DFT results

crystal & functional & remark & segregation energy relative to the same defect in bulk CoSi$_2$ (negative = favourable) [eV] \\
\hline
diffusion of the Si vacancy along the Σ3 (112)[1-10] symmetric tilt grain boundary in fluorite CoSi2 & r2SCAN & not checked against measurements & -0.90 \\